Calculated properties

* BaCdSbF (#129): HSE06 + SOC intrinsic a-axis conductivity per unit relaxation time (σ_a/τ) at room temperature 1e-05 ×10¹⁸ per Ω m s, undoped electrical conductivity over relaxation time along the c axis at room temperature 4.1e-07 ×10¹⁸ per Ω m s
* Y2WCrC3 (#8): r2SCAN + SOC orbital moment per Cr atom for M ∥ [1 0 0.57] 0.006 μ_B, orbital moment per Cr atom for M ∥ [−0.01 0 1] 0.019 μ_B
* (NH4)2NaVF6 (#12): r2SCAN + SOC orbital moment per V atom for M ∥ [−0.10 0 1] -0.041 μ_B
* CuAlBr4 (#112), p-type transport: HSE06 + SOC Seebeck coefficient at room temperature and a carrier concentration of 1e+18 cm⁻³ 611 uV/K, Seebeck coefficient at room temperature and a carrier concentration of 1e+19 cm⁻³ 415 uV/K, Seebeck coefficient at room temperature and a carrier concentration of 1e+20 cm⁻³ 237 uV/K, Seebeck coefficient at room temperature and a carrier concentration of 1e+21 cm⁻³ 127 uV/K
* LaIrPtP2 (#129): r²SCAN Ir quadrupolar coupling constant C_Q (absolute value) 113 MHz, highest zero-field quadrupole resonance frequency of the Ir nuclei 56.7 MHz
* Mg3NiIr2In3 (#189), Ir-193 Moessbauer spectrometry: r²SCAN Mössbauer quadrupole splitting of iridium 0.09 mm/s
* Sr2IrGa7 (#115): r²SCAN iridium electric field gradient (V_zz) -15.8 ×10²¹ V/m², EFG asymmetry (Ir) 0.00
* InGeIrO6 (P-31c): r2SCAN + SOC magnetic anisotropy energy density -7.45 MJ/m³, MAE -4.7 meV per magnetic atom
* P42/n Nb3Si(100) on Ia-3 In2O3(100): r2SCAN+rVV10 (remark: this method failed a lab check: work of separation) work per unit area to separate the interface into two free surfaces 3.06 J m-2
* Ca11Al14O32 (#5), nitrogen substituting for oxygen, Wyckoff position 4c at (0.15, 0.55, 0.44): r2SCAN with HSE06 band edges ZPL position for electron capture by a center of charge 0 2.45 eV
* AuGe13Si17P (#1), Au-197 Moessbauer spectrometry: r²SCAN Mössbauer quadrupole splitting of gold 5.76 mm/s, gold electric field gradient (V_zz) 54.2 ×10²¹ V/m², EFG asymmetry (Au) 0.10
* Ti4FeCo3 (#123): r2SCAN + SOC magnetic anisotropy energy density -0.014 MJ/m³, MAE -0.0024 meV per magnetic atom
* BaAu4Ge3 (#123), Au-197 Moessbauer spectrometry: r²SCAN Mössbauer quadrupole splitting of gold 1.00 mm/s, gold electric field gradient (V_zz) 9.41 ×10²¹ V/m², EFG asymmetry (Au) 0.15
* AgAu5Sb6 (C2/m): r²SCAN silver electric field gradient (V_zz) 0.89 ×10²¹ V/m²
* TiVPt2 (#123): r²SCAN spin contribution to the total magnetic moment with SOC 0.66 μB per formula unit
* Rb2CuHgBr5 (#36): r2SCAN+rVV10 mercury electric field gradient (V_zz) -16.0 ×10²¹ V/m², EFG asymmetry (Hg) 0.40